HSE06 run on 4H-SiC in No. 186, defect pair of a silicon-site vacancy and a vanadium substitutional on silicon, h and k Si sites, moment 0 μB for q = +1 and 1 μB for q = 0, metastable structure for q = +1 (remark: the same atoms are lower as another defect; the spin is unsure; may be a broken-symmetry spin state; such barriers missed their lab check, and real ones can be far lower) finished: Eb,p (classical, CC diagram, q = 0 before capture) = 0.04 eV, Marcus barrier height for hole trapping at the defect with charge 0 = 0.04 eV